Calculated properties

hybrid DFT (HSE06) gives MgAl10O16 (R3m) a density of 3.65 g/cc and an energy relative to the most stable decomposition products of 28 meV/atom. DFT (r2SCAN) gives CuCd2GaSeS3 (Cm) a density of 4.90 g/cc, an energy relative to the most stable decomposition products of 40 meV/atom and an atomisation energy per atom of 3.24 eV atom⁻¹. r²SCAN+rVV10 gives ScZr2Sb (P42/mmc) a density of 6.59 g/cc, an energy relative to the most stable decomposition products of 142 meV/atom, an atomisation energy per atom of 5.24 eV atom⁻¹ and a DOS at the Fermi level of 0.95 per eV per atom. r²SCAN+rVV10 predicts that K2MnF8 (Pnma) has a density of 3.35 g/cc, an energy relative to the most stable decomposition products of 234 meV/atom and an atomisation energy per atom of 3.40 eV atom⁻¹. DFT (r2SCAN) predicts that Fe31Pd32Cu (I4/mmm) has a density of 9.85 g/cc, an energy relative to the most stable decomposition products of 11 meV/atom, an atomisation energy per atom of 4.49 eV atom⁻¹ and a DOS at the Fermi level of 0.56 per eV per atom. Experimentally, NiSeO4 (Cmcm) has a density of 4.808 g/cm³ (NiSO4 type, 298 K, X-ray density, X-ray powder diffraction). DFT (r2SCAN) predicts that NiSeO4 (Cmcm) has a density of 4.82 g/cc, an energy relative to the most stable decomposition products of -47 meV/atom and an atomisation energy per atom of 3.97 eV atom⁻¹. DFT (r2SCAN) predicts that ScNbN2 (P63/mmc) has a density of 6.38 g/cc, an energy relative to the most stable decomposition products of -107 meV/atom and an atomisation energy per atom of 6.87 eV atom⁻¹. DFT (r2SCAN) gives Y3Fe2Si3 (Cmcm) a density of 5.09 g/cc, an energy relative to the most stable decomposition products of 38 meV/atom, an atomisation energy per atom of 5.10 eV atom⁻¹ and a DOS at the Fermi level of 0.38 per eV per atom. DFT (r2SCAN) predicts that GdFeNi4 (Cmmm) has a density of 9.02 g/cc, an energy relative to the most stable decomposition products of -17 meV/atom, an atomisation energy per atom of 4.82 eV atom⁻¹ and a DOS at the Fermi level of 0.49 per eV per atom. r²SCAN+rVV10 predicts that In2AlSb3 (I-4m2) has a density of 5.26 g/cc, an energy relative to the most stable decomposition products of 8 meV/atom and an atomisation energy per atom of 3.11 eV atom⁻¹. DFT (r2SCAN) gives PaOs (Pm-3m) a density of 17.30 g/cc, an energy relative to the most stable decomposition products of 338 meV/atom, an atomisation energy per atom of 7.40 eV atom⁻¹ and a DOS at the Fermi level of 1.48 per eV per atom. When K2Mo3O10 (C2/c) is measured, the density is 3.6 g/cm³ (single crystal, experimental density, direct density measurement). DFT (r2SCAN) predicts that K2Mo3O10 (C2/c) has a density of 3.58 g/cc, an energy relative to the most stable decomposition products of 8 meV/atom and an atomisation energy per atom of 5.34 eV atom⁻¹. DFT (r2SCAN) gives CaAsI (P21/m) a density of 4.39 g/cc, an energy relative to the most stable decomposition products of 23 meV/atom, an atomisation energy per atom of 3.43 eV atom⁻¹ and a DOS at the Fermi level of 0.06 per eV per atom. DFT (r2SCAN) predicts that TaBe (Cmcm) has a density of 12.09 g/cc, an energy relative to the most stable decomposition products of 13 meV/atom, an atomisation energy per atom of 6.09 eV atom⁻¹ and a DOS at the Fermi level of 0.60 per eV per atom. DFT (r2SCAN) predicts that TaCo47Ga16 (Fmm2) has a density of 9.09 g/cc, an energy relative to the most stable decomposition products of 20 meV/atom, an atomisation energy per atom of 4.40 eV atom⁻¹ and a DOS at the Fermi level of 0.64 per eV per atom. As measured, Ba3AlAs3 (Cmce) has a density of 4.87 g/cm³ (orthorhombic, 200 K, from X-ray cell). DFT (r2SCAN) gives Ba3AlAs3 (Cmce) a density of 4.78 g/cc, an energy relative to the most stable decomposition products of -46 meV/atom and an atomisation energy per atom of 3.90 eV atom⁻¹. In experiments on TaGe2 (P6222), the density is 11.392 g/cm³ (CrSi2 type, X-ray density). DFT (PBEsol) gives TaGe2 (P6222) a density of 11.42 g/cc, an energy relative to the most stable decomposition products of -73 meV/atom and a DOS at the Fermi level of 0.41 per eV per atom. B3LYP gives LiBa7W8O32 (I-4) a density of 5.93 g/cc and an energy relative to the most stable decomposition products of 72 meV/atom. DFT (r2SCAN) gives GdBiS3 (Pnma) a density of 6.41 g/cc, an energy relative to the most stable decomposition products of 39 meV/atom and an atomisation energy per atom of 4.37 eV atom⁻¹. DFT (r2SCAN) predicts that La2Pt2O7 (Fd-3m) has a density of 8.85 g/cc, an energy relative to the most stable decomposition products of 1 meV/atom and an atomisation energy per atom of 5.68 eV atom⁻¹. DFT (r2SCAN) predicts that RbAgO2 (Cmcm) has a density of 4.42 g/cc, an energy relative to the most stable decomposition products of -37 meV/atom and an atomisation energy per atom of 3.08 eV atom⁻¹. DFT (r2SCAN) gives Y3AgN (Pm-3m) a density of 5.86 g/cc, an energy relative to the most stable decomposition products of 70 meV/atom, an atomisation energy per atom of 4.86 eV atom⁻¹ and a DOS at the Fermi level of 0.63 per eV per atom. r²SCAN+rVV10 gives SrIn4 (I4/mmm) a density of 6.35 g/cc, an energy relative to the most stable decomposition products of -4 meV/atom, an atomisation energy per atom of 2.91 eV atom⁻¹ and a DOS at the Fermi level of 0.18 per eV per atom. DFT (r2SCAN) gives Co2Ir (Cmcm) a density of 14.17 g/cc, an atomisation energy per atom of 5.46 eV atom⁻¹ and a DOS at the Fermi level of 0.86 per eV per atom. r²SCANh predicts that La7Ti8RuSb8O48 (P312) has a density of 5.57 g/cc and an energy relative to the most stable decomposition products of 50 meV/atom. DFT (r2SCAN) predicts that AlCr2S4 (Fd-3m) has a density of 3.40 g/cc, an energy relative to the most stable decomposition products of 28 meV/atom, an atomisation energy per atom of 4.27 eV atom⁻¹ and a DOS at the Fermi level of 0.42 per eV per atom. r²SCAN+rVV10 predicts that Sc8C5 (R-3m) has a density of 3.32 g/cc, an atomisation energy per atom of 6.16 eV atom⁻¹ and a DOS at the Fermi level of 0.085 per eV per atom. r²SCAN+rVV10 predicts that BiScTe3 (R3m) has a density of 6.55 g/cc, an energy relative to the most stable decomposition products of 23 meV/atom and an atomisation energy per atom of 3.69 eV atom⁻¹. Experiment gives NdGaO3 (Pnma) a density of 7.561 g/cm³ (perovskite, from unit-cell volume). DFT (r2SCAN) gives NdGaO3 (Pnma) a density of 7.52 g/cc and an energy relative to the most stable decomposition products of 0 meV/atom. r²SCAN+U predicts that ErCrF6 (Fm-3m) has a density of 4.18 g/cc and an energy relative to the most stable decomposition products of 46 meV/atom. DFT (r2SCAN) predicts that La8Hf15CoIr16 (P-4m2) has a density of 12.97 g/cc, an energy relative to the most stable decomposition products of 39 meV/atom, an atomisation energy per atom of 6.99 eV atom⁻¹ and a DOS at the Fermi level of 0.87 per eV per atom. DFT (r2SCAN) predicts that FeCo6Si3 (P21/m) has a density of 7.67 g/cc, an energy relative to the most stable decomposition products of 75 meV/atom, an atomisation energy per atom of 4.99 eV atom⁻¹ and a DOS at the Fermi level of 0.22 per eV per atom.